Simulation summary

Q: What does r²SCAN give for CdPbRb4SnZn (space group Cm, monoclinic)?
A: The shear modulus (Hill average) is 6.49 GPa, the Young's modulus (Hill average) is 16.77 GPa, the highest zone-centre vibration of the computed cell is 208.1 cm⁻¹, the energy of mixing from Rb4Zn2PbSn and Rb4Cd2PbSn in the Amm2 structure is 2.186 meV/atom, the Poisson's ratio (Hill average) is 0.293 and the longitudinal speed of sound in a polycrystal is 2.277 km/s.

Q: What does r²SCAN give for AlGaMgSe2Te2 (space group C2, monoclinic)?
A: The shear modulus (Hill average) is 18.66 GPa, the Young's modulus (Hill average) is 47.35 GPa, the energy of mixing from MgGa2Se2Te2 and MgAl2Se2Te2 in the C2 structure is 0.856 meV/atom, the Poisson's ratio (Hill average) is 0.269, the longitudinal speed of sound in a polycrystal is 3.685 km/s and the transverse speed of sound in a polycrystal is 2.072 km/s.

Task: estimate the HSE result for Mg2O5Zn3 (space group C2, monoclinic).
Answer: shear modulus (Hill average) 47.46 GPa, Young's modulus (Hill average) 127.6 GPa, Poisson's ratio (Hill average) 0.344, longitudinal speed of sound in a polycrystal 6.637 km/s, transverse speed of sound in a polycrystal 3.234 km/s and elastic Debye temperature 474.0 K

Task: estimate the PET-OMat-S (machine-learned potential) result for GeNi6Zn2 (space group P-62m, hexagonal).
Answer: shear modulus (Hill average) 57.82 GPa, Young's modulus (Hill average) 155.4 GPa, elastic constant C11 262.5 GPa, elastic constant C12 146.0 GPa, elastic constant C13 110.7 GPa and elastic constant C33 238.2 GPa

Task: estimate the SevenNet-l3i5 (machine-learned potential) result for Ca4IrPt (space group C2/c, monoclinic).
Answer: shear modulus (Hill average) 15.22 GPa, Young's modulus (Hill average) 40.77 GPa, Poisson's ratio (Hill average) 0.340, longitudinal speed of sound in a polycrystal 3.363 km/s, transverse speed of sound in a polycrystal 1.657 km/s and elastic Debye temperature 183.8 K

Task: estimate the MACE-MPA-0 (machine-learned potential) result for PdNiSb4 (space group P21/c).
Answer: shear modulus (Hill average) 31.12 GPa, Young's modulus (Hill average) 82.96 GPa, Poisson's ratio (Hill average) 0.333, longitudinal speed of sound in a polycrystal 3.904 km/s, transverse speed of sound in a polycrystal 1.954 km/s and elastic Debye temperature 232.4 K

Task: estimate the EAM (force field) result for Co6FeNi2 (space group Immm, orthorhombic).
Answer: shear modulus (Hill average) 61.91 GPa, Young's modulus (Hill average) 165.7 GPa, Poisson's ratio (Hill average) 0.338, longitudinal speed of sound in a polycrystal 5.386 km/s, transverse speed of sound in a polycrystal 2.662 km/s and elastic Debye temperature 398.5 K

Q: What does MACE-MPA-0 (machine-learned potential) give for Ag6O6Te (space group R-3, rhombohedral)?
A: The shear modulus (Hill average) is 13.87 GPa, the Young's modulus (Hill average) is 38.16 GPa, the elastic constant C11 is 81.21 GPa, the elastic constant C12 is 40.72 GPa, the elastic constant C13 is 44.19 GPa and the elastic constant C33 is 52.84 GPa.